1. Ta2WTiC2 in Pm, #6: r2SCAN formation energy -0.64 eV/atom
2. Mg3Sc3Pt2 in P-62m, #189: optB88-vdW formation energy -0.73 eV/atom
3. Rb4ZnSb2 in R-3m: PET-MAD-S 1.6 (machine-learned potential) formation energy -0.57 eV/atom
4. HgZn2Te3 in C2, #5: r2SCAN+D3(BJ) (remark: doubtful: it includes the strain energy of another functional's geometry) formation energy -0.31 eV/atom
5. MoSTe in C2/m, #12: r2SCAN+rVV10 formation energy -0.45 eV/atom
6. delafossite YCuO2 in R-3m, #166: PBEsol formation energy -2.41 eV/atom
7. Bi2Sb2S3Te3 in R-3m, #166: PET-MAD-S 1.6+D3(BJ) (machine-learned potential) formation energy -0.32 eV/atom
8. NbTiPd2Cu2Al2 in P-4m2, #115: PET-MAD-S 1.6 (machine-learned potential) formation energy -0.46 eV/atom
9. Ca3Sn2PbSe6 in C2/m: SevenNet-0 (machine-learned potential) formation energy -1.22 eV/atom
10. D019 AlZr3: r2SCAN formation energy -0.31 eV/atom
11. half-Heusler TiRhSb: HSE06 (remark: doubtful: it includes the strain energy of another functional's geometry) formation energy -1.08 eV/atom
12. Ru3ZnSi2 in P4/mmm, #123: PET-MAD-S 1.6 (machine-learned potential) formation energy -0.52 eV/atom